MgO₄SnZn₂ (P4̄2m, No. 111), ε_[001] = +0.8%, uniaxial by PBE (remark: doubtful) => electron effective mass m* 0.54 m₀
hexagonal O₃Y₂ (P3̄m1, No. 164), at 2.5 gigapascals by PBE0 => computed lowest direct bandgap 6.749 eV [experiment: O3Y2 (Ia-3) at ambient pressure: band gap 5.6 eV (approximate value)]
MnFeCo (I4mm), +3.38% shear strain between [100] and [001] by PBE (remark: doubtful) => net spin moment 0.46 μ_B/atom
LuAlO3 (R3c), on the lattice of InAlO3 by HSE06@PBE => computed band gap 6.93 eV
AlBiO₃ (R3m, No. 160), (0001) biaxial strain, ε = +2.4% by LDA => cell volume per atom 11.1 Å3/atom
Ga₆S₂Se₃Te (P321, No. 150) by HSE06@PBE => computed band gap 1.76 eV
dhcp Al (P6₃/mmc, No. 194) by PBEsol => DOS near E_F (about ±0.2 eV) 0.404 states/eV per atom, mean Fermi velocity ⟨v_F⟩ 13.04 10⁵ m/s, G_VRH 30.76 GPa, E_Hill 82.00 GPa, elastic constant C11 127.8 GPa, elastic constant C12 60.01 GPa [experiment: Al (Fm-3m): shear modulus 26 GPa (bulk), Young's modulus 70.3 GPa (99% purity)]
HfLi₂MoO₆ (C2, No. 5), (010) biaxial strain, ε = -2.4% by PBE => longest Hf–neighbour distance in the first coordination sphere 2.125 Å, strain component in the direction normal to (010) 0.937 %